Simulation summary

Calculations on Ag$_{5}$Pd$_{3}$ (space group C2/m) with PET-MAD-S 1.6 (machine-learned potential) yield a G$_{H}$ of 37.23 GPa, a Young's modulus (Voigt–Reuss–Hill average) of 100.6 GPa, an ω$_{max}$(Γ) of the simulation cell of 189.2 cm-1, a ΔE$_{mix}$ vs. P63/mmc Ag and P63/mmc Pd of -44.52 meV per atom, a VRH Poisson's ratio of 0.351 and a polycrystalline longitudinal elastic wave velocity v$_{l}$ of 3.863 km/s. Calculations on As substituting for C (site 5 of 8) in Zr3Si5C8 (space group P3m1) (1 in 24) with PBEsol yield a computed largest gap near E$_{F}$ of 0.724 eV and a computed energy gap between occupied and unoccupied states of 0.000 eV. Calculations on YSc$_{5}$Ga$_{2}$O$_{2}$ (space group Amm2) with HSEsol+SOC (remark: doubtful: it includes the strain energy of another functional's geometry) yield an energy of mixing ΔE$_{mix}$ (reference states: Y$_{3}$GaO and Sc$_{3}$GaO, both in space group Cmcm) of 29.75 meV per atom. With HSE06, we obtain for Sb$_{2}$Se$_{2}$Te (space group R3m) a computed largest gap near E$_{F}$ of 0.623 eV and a computed energy gap between occupied and unoccupied states of 0.623 eV. With r2SCAN, we obtain for the LaPdSn$_{2}$ (001) surface (space group Cmcm) (t$_{film}$ = 9.3 Å) a near-Fermi-level density of states (DOS, window half-width ≈ 0.2 eV) of 0.525 states/eV per atom. With r2SCAN, we obtain for P-site Br (site 1 of 3) in α-Zn$_{3}$P$_{2}$ (sublattice concentration 1/16) a cell parameter a of 8.123 angstrom, a c of 11.31 angstrom, an average distance from the dopant site to its 4 nearest neighbors of 2.756 angstrom and a lattice volume change on a per-atom basis of 2.083 %. Calculations on Nb-site W (site 2 of 2) in a sheet of Nb$_{2}$Mo$_{3}$Se$_{10}$ (sublattice concentration 1/4) with PBEsol yield a work function φ of 5.4 eV. With r2SCAN+SOC, we obtain for Cd substituting for Ag (site 2 of 2) in MgAg2SnSe4 (space group I-4) (1 in 8) (remark: doubtful: it includes the strain energy of another functional's geometry) an energy of substitution of -0.2 eV. Calculations on Al-site Hf in beta-CoAl (12.5% Hf doping) with PBEsol (remark: doubtful) yield a total magnetization of the cell of 0.872 Bohr magnetons. With PBEsol, we obtain for a neutral La vacancy in Ba$_{2}$La$_{2}$ZnW$_{2}$O$_{12}$ (space group R$\bar{3}$) (relative to the pure elements, supercell of 38 atoms) a formation energy E$_{f}$ of 13.2 eV. With MS-B86bl, we obtain for the (101) surface of Sr4SnP (space group P4/mmm) (13.1 Å film) (remark: doubtful: it includes the strain energy of another functional's geometry) an E$_{surf}$ of 0.4 J/m2. Calculations on Hf4ZrS2Se8 (space group P3m1) with r2SCAN0 yield a computed largest gap near E$_{F}$ of 1.852 eV and a computed energy gap between occupied and unoccupied states of 1.852 eV.